Within rVV10, ordered HfS1.5Se0.5 (P3m1) is found to have a lowest zone-center optical phonon frequency (negative if imaginary) of 22.37 1/cm.

Ga2SbBi (R3m) was studied in GGA-PBEsol, where its lowest zone-center optical phonon frequency (negative if imaginary) equals 34.16 1/cm.

Within WC, ordered Cd0.5Zn0.5O (P3m1) (under uniaxial strain of -3% in the [0001] direction) is found to have a lowest zone-center optical phonon frequency (negative if imaginary) of 26.53 1/cm.

Within MACE-MPA-0 (machine-learned potential), SrCaIrO4 (I4mm) is found to have a lowest zone-center optical phonon frequency (negative if imaginary) of -25.83 1/cm.